splitting of the silicon–oxygen bond in Si(OH)2F-OH by the joint action of H3PO4 and the H3O⁺ cation in water, reactants plus 3 explicit H2O, preformed etchant complex conc. 1 M, associative mechanism by PBE0-D3(BJ)/SMD//B3LYP-D4 (remark: this method missed its lab check; the change with temperature is unreliable) → common logarithm of the transition-state theory (TST) rate per bond per second with 1 molar pre-associated etchant at 80 °C 3.9, common logarithm of the transition-state theory (TST) rate per bond per second with 1 molar pre-associated etchant at 160 °C 3.6